First-principles data

compound; system; theory; remark; isotropic ¹¹⁵In hyperfine coupling [MHz]; principal ¹¹⁵In hyperfine value (smallest in size) [MHz]; principal ¹¹⁵In hyperfine value (middle in size) [MHz]; principal ¹¹⁵In hyperfine value (largest in size) [MHz]
a-InGaZnO4 (low density, 5.24 g/cc); "In atom (neighbours O at 2.00, 2.18, 2.21 and 2.22 Å; nearest metal In at 3.03 Å; 2.19 Å from the defect) with the most spin in its sphere at an O vacancy (charge +1; the missing O was bonded to 2 In and 2 Zn; nearest metals In at 2.2 Å, Zn at 2.4 Å, In at 2.5 Å, Zn at 2.6 Å and Ga at 3.7 Å)"; HSE06 on r2SCAN geometries; "not checked against measurements; a learned potential made the glass; this method's Ga and In couplings were 30 to 70% too small in two measured radicals; the isotropic part lacks core polarization; this form is never the stable one in HSE06"; 2552; 2487; 2493; 2675